BaSrSi2N4 (space group Pbca) was studied in r2SCAN+rVV10, where its magnetic moment equals 0.0 μB/atom. Within r²SCAN, tetragonal tungsten silicide (WSi) (space group P4/mmm, no. 123) is found to have a magnetic moment of 0.0 μB/atom. orthorhombic BaSrGeO4 (space group P2_12_12_1, no. 19) was studied in r²SCAN, where its magnetic moment equals 0.0 μB/atom. hexagonal manganese nitride (Mn3N) (space group P6_322, no. 182) was studied in r²SCAN, where its magnetic moment equals 0.0 μB/atom. NaPt4CdB2 (space group I-42m) was studied in r²SCAN, where its magnetic moment equals 0.0 μB/atom. monoclinic In2Si2O7 (space group P2_1/c, no. 14) was studied in HSE, where its magnetic moment equals 0.0 μB/atom. ScClF2 (space group Cmmm) was studied in HSE06+D3, where its magnetic moment equals 0.0 μB/atom. Within r2SCAN+rVV10, tetragonal Cs2(N3)I (space group P4/mbm, no. 127) is found to have a magnetic moment of 0.0 μB/atom.